First-principles data

formula & symmetry & theory & result \\
\hline
ScCuGa & C2/m & r2SCAN & stiffness coefficient c11 170 GPa; stiffness coefficient c12 63.0 GPa; stiffness coefficient c13 63.1 GPa; stiffness coefficient c22 207 GPa; stiffness coefficient c23 68.4 GPa; stiffness coefficient c33 177 GPa \\
LaNi2SbAs & No. 129 & r2SCAN & N(EF) with SOC 0.37 per eV per atom \\
Li2B2O4(OH)4 & No. 14 & r2SCAN+rVV10 & m*e (∥ layers) 1.2 m_e; electron DOS mass mde 1.5 m_e; NC (300 K) 4.5e+19 cm⁻³; energy of the next conduction band above the lowest one 0.69 eV; mh 4.9 m_e; intralayer hole effective mass 3.3 m_e \\
C14H20CoN10O8 & No. 2 & r2SCAN+rVV10 & first-neighbor distance r(O–H) 0.98 angstrom; first-neighbor distance r(N–H) 1.01 angstrom; first-neighbor distance r(C–H) 1.08 angstrom; first-neighbor distance r(C–O) 1.25 angstrom; first-neighbor distance r(C–N) 1.31 angstrom; first-neighbor distance r(Co–O) 2.05 angstrom \\
Rh3AgIn4 & No. 166 & r2SCAN & theoretical band-gap energy 0.00 eV \\
CsLaSiS4 & No. 11 & r2SCAN+rVV10 shifted to the HSE06 gap & long-wavelength refractive index 2.15; clamped-ion dielectric permittivity ε(∞) 4.64; n(589 nm) 2.24; birefringence in the long-wavelength limit 0.060; birefringence at 589 nm 0.075; Vd 19 \\
Rb4H2S & No. 141 & r2SCAN+rVV10 & stiffness coefficient c11 32.1 GPa; stiffness coefficient c12 8.0 GPa; stiffness coefficient c13 6.2 GPa; stiffness coefficient c33 32.2 GPa; stiffness coefficient c44 8.1 GPa; stiffness coefficient c66 3.9 GPa \\
Rb2TiI4Br2 & No. 12 & r2SCAN+rVV10 & ⟨q_Bader⟩(Rb) 0.85 e; ⟨q_Bader⟩(Ti) 1.81 e; ⟨q_Bader⟩(I) -0.57 e; ⟨q_Bader⟩(Br) -0.61 e \\